Calculated properties

Compound	Space group	System	Method	Remark	Result
wurtzite GaN	P63mc	Mn on Ga's site next to Zn on Ga's site, charge +1, spin 1, about Cs symmetry, nucleus: Ga with 4 N at 1.93 to 2.02 Å, 3.2 Å from the atom with the most spin, mean of 2 alike	r2SCAN on HSE06 geometries	the isotropic part lacks core polarization; in a test radical the isotropic part was over 25% off the all-electron value	A_iso(⁶⁹Ga) 27.1 MHz; ⁶⁹Ga anisotropic hyperfine parameter b (A∥ = a + 2b) 2.15 MHz
zinc-blende BN	-	V_N–H_i center, charge 0, C3v symmetry, atom: the defect's H, with 1 B as neighbours	r2SCAN meta-GGA	-	Einstein wavenumber ν̃_E in the stiffest direction with the remaining atoms held fixed 3129 cm⁻¹; second-highest vibrational wavenumber from the single-atom partial Hessian (all other atoms frozen) 1100 cm⁻¹; Einstein wavenumber along the softest principal axis (all other atoms fixed) 1083 cm⁻¹
sapphire (Al2O3)	-	C_Al–Ca_Al center, defect charge -3, C1 point symmetry	r2SCAN meta-GGA	-	defect bond length d_C-O (shortest) 1.409 Å; total magnetic moment (spin contribution) 1 μB
BAs	F-43m	uniaxial deformation normal to the (111) planes, Poisson effect suppressed	r2SCAN meta-GGA	-	separation of the boron–arsenic neighbours most extended by the load at 15% applied tensile strain 2.426 Å; separation of the boron–arsenic neighbours most extended by the load at 16.5% applied tensile strain 2.478 Å; separation of the boron–arsenic neighbours most extended by the load at 18% applied tensile strain 2.545 Å